Simulation summary

We ran DFT (r2SCAN) on Tl₂AuNbO₄ [Amm2, no. 38] and found that its formation energy is -1.60 eV per atom.